formula; space group; system; functional; calculated band gap [eV]; measured
WCr; -; (001) film, ca. 12 Å thick, outermost tungsten exchanged for molybdenum; HISS; 0.00; -
Nb6Mo5Al; Immm; (001) surface, 20.3 Å film; HSE06; 0.00; -
OII-hafnium oxide; -; (010) surface, 6.6 Å thick; HISS+SOC; 7.40; bulk HfO2 (amorphous): band gap = 5.7 eV (electron energy loss spectroscopy)
Co₂GaGe; Fm3̄m; (110) surface, 4.0 Å thick; HSE12s; 0.00; -
AuCu3-type UIr₃; -; (111) surface, 9.2 Å thick; PBEsol; 0.00; bulk UIr3 (AuCu3 type, Pm-3m): band gap = 0 eV (a metal, no gap)
Pd₄Ni; -; (001) film, ~9 Å thick ({100} of the parent cubic lattice), outermost Pd replaced by Li; PBEsol; 0.00; -
BiSbTe₃; P2₁/m; -; HSE06@PBE; 0.61; -
zinc-blende indium antimonide; -; -; PBEsol; 0.00; band gap = 0.17 eV (sphalerite, 300 K, direct)
YCu4Zn2; I4/mmm; (100) surface, 6.4 Å film; HISS; 0.00; -
CsAuF₆ (cesium hexafluoroaurate); R3̄; (112̄0) surface, 4.0 Å thick; optB88-vdW; 2.20; -
VPdTe₄; Cm; sheet, 2 ML; MS0; 0.00; -
TaNb₁₀; C2/m; -; HSE06; 0.00; -